At the rev-vdW-DF2 level, the elementary step SiBrI* + * → SiI* + Br* on Mo₅Si₃(110) with Si termination shows a d(Br–Si) at the transition state for the bond being cleaved of 2.74 Å, a modulus of the imaginary harmonic frequency of the transition structure on a rigid slab of 95 1/cm, a net Bader charge of the adsorbate at the transition state of -0.42 e and a zero-point vibrational energy correction to the forward reaction barrier of -0.01 eV.